First-principles data

4H-SiC [P63mc], tungsten-for-carbon substitution, 4H polytype, C(h) site, +3 charge state, 1 unpaired electron, off-site W akin to an interstitial adjacent to a vacancy, 1×10^20 cm⁻³ defects, no phonon–carrier scattering
functional: PBEsol (partly with r²SCAN force constants) + T-matrix and Boltzmann transport
remark: the same calculation in r2SCAN missed its lab check on dopants that give free carriers; leaves out scattering by the defect's spin or reorientation; from a small supercell, whose images affect the defect strongly
mean phonon-defect scattering rate from the mass change alone (2 THz): 5.2 ns⁻¹
mean phonon-defect scattering rate from the mass change alone (3 THz): 73 ns⁻¹
mean phonon-defect scattering rate from the mass change alone (4 THz): 770 ns⁻¹
mean phonon-defect scattering rate from the mass change alone (6 THz): 110 ns⁻¹
mean phonon-defect scattering rate from the mass change alone (8 THz): 61 ns⁻¹
mean phonon-defect scattering rate from the mass change alone (12 THz): 88 ns⁻¹

rutile TiO2 [P42/mnm], mercury-for-titanium substitution, charge -1, spin 1/2, about Ci symmetry, nucleus: Ti with 6 O at 1.83 to 2.00 Å, 3.0 Å from the atom with the most spin, mean of 2 alike
functional: HSE06
remark: this charge is never the stable one
principal ⁴⁷Ti hyperfine value (smallest in size): 0.78 MHz
principal ⁴⁷Ti hyperfine value (middle in size): 1.08 MHz
principal ⁴⁷Ti hyperfine value (largest in size): 1.12 MHz
core-polarization part of the isotropic ⁴⁷Ti hyperfine coupling: -0.57 MHz

hafnon (HfSiO4), erbium-for-hafnium substitution, dopant-favourable growth limit, (Δμ_Er, Δμ_Hf) = (-8.44, -9.45) eV with respect to the elements
functional: r²SCAN with HSE06 band edges + a polaron self-interaction correction
remark: the guest's 4f shell is frozen; not checked against measurements
formation energy with Fermi level at valence band top (charge 0): 2.10 eV

amorphous HfAl2O5, reaction Hf-O + NH3 → Hf-NH2 + H-O of one molecule with one Hf-O bond, at one 2 Å bond picked as typical, with the attacked Hf bonded to 7 O, and the leaving O to 1 Al and 2 Hf at angles of 103° and 121° to the bond
functional: r²SCAN+rVV10
remark: this method missed its lab check on reaction energies; a learned potential made the glass; other bonds change too; the search is unsure in glasses with a metal; the attacked bond doesn't fully break
reaction energy (from the free gas and the empty glass, negative if favourable): 1.56 eV

(11-20) surface of α-AlF3, ligand transfer F* + SiHCl(CH3)2 → Cl* + SiHF(CH3)2, which hands Cl to a top Al atom (originally bonded to 5 F), A = 1.39 nm² per surface cell
functional: r²SCAN+rVV10
remark: the ligand ends on another atom
zero-point correction to the reaction energy (from the separated reactants to the separated products): 0.00 eV

substitutionally Ge-doped MgZnO2 (Pmc21, 12.5% of Mg sites, 2.6×10²¹ cm⁻³), non-SOC calculation, ordered alloy host at its undoped r2SCAN lattice constants, periodic neutral impurity array
functional: LAK on r²SCAN geometries
remark: not checked against measurements; the host is distorted throughout the cell; one dopant per cell can't show mixed charge states
number of free carriers per dopant in the host's bands: 0.00

AlAs:Se (F-43m, [Se] = 1.4×10²¹ cm⁻³, 6.25% of the As sublattice), regularly spaced neutral dopants, constrained to the pristine r2SCAN cell, no SO coupling
functional: HSE06 on r²SCAN geometries
remark: this method missed its lab check
computed change in the band gap on doping (between the host-like band edges): 0.007 eV

baddeleyite-type HfO2, tungsten-for-hafnium substitution adjacent to a magnesium-for-hafnium substitution, charge +1, spin 1/2, about C1 symmetry, nucleus: Hf with 7 O at 2.04 to 2.24 Å, 2.24 Å from the atom with the most spin
functional: PBEsol on HSE06 geometries
remark: this charge is never the stable one
net spin on the atom (in its Voronoi cell): -0.010 electrons

amorphous Ga-Zn mixed oxide with a molar Ga-to-Zn ratio of 1:1, Zn atom (neighbours O at 1.87, 1.96 and 1.96 Å; nearest metal Zn at 2.91 Å; 2.21 Å from the defect) at an O vacancy holding one H (charge 0; as H on metal; the missing O was bonded to 2 Ga and 2 Zn; nearest metals Ga at 1.7 Å, Ga at 1.9 Å, Zn at 2.2 Å, Zn at 2.4 Å and Zn at 3.5 Å)
functional: HSE06 on r²SCAN geometries
remark: not checked against measurements; a learned potential made the glass; the isotropic part lacks core polarization; this form is never the stable one in HSE06
isotropic ⁶⁷Zn hyperfine coupling: 60.4 MHz
principal ⁶⁷Zn hyperfine value (smallest in size): 51.8 MHz
principal ⁶⁷Zn hyperfine value (middle in size): 57.3 MHz
principal ⁶⁷Zn hyperfine value (largest in size): 72.1 MHz

amorphous In-Zn oxide (In:Zn = 1:5), O atom (neighbours Zn at 1.88 Å (which has 3 O), Zn at 2.03 Å (4 O), Zn at 2.03 Å (5 O), In at 2.15 Å (6 O)), defect-free, quenched sample 6, 1 eV broadening, energy scale calibrated to ZnO's measured peak
functional: r²SCAN with half a core hole
remark: not checked against measurements; a learned potential made the glass
peak cross-section of the O K-edge absorption (1st of 3 peaks): 0.86 Mb
peak cross-section of the O K-edge absorption (2nd of 3 peaks): 0.91 Mb
peak cross-section of the O K-edge absorption (3rd of 3 peaks): 0.67 Mb

gaseous TiH2Cl, name: chlorodihydridotitanium
functional: binary-encounter-Bethe (BEB) theory on Hartree-Fock orbitals with an ωB97M-V threshold
remark: not checked against measurements
total electron-impact ionization cross section at 10 eV: 0.0742 Å²
total electron-impact ionization cross section at 12 eV: 0.273 Å²
total electron-impact ionization cross section at 15 eV: 1.36 Å²
total electron-impact ionization cross section at 20 eV: 3.37 Å²

N vacancy complexed with added fluorine near the interface of a Si3N4 film with its Si(001) substrate, in the amorphous Si3N4, 2.1 Å away from interface 1
functional: HSE06
remark: one site in one model; includes a wider rearrangement of the stack; the defect moves or rebonds away from this site; not checked against measurements
binding energy (positive if bound) relative to interstitial F 4.5 Å into the amorphous Si3N4 (Fermi level at the CBM of Si): 4.04 eV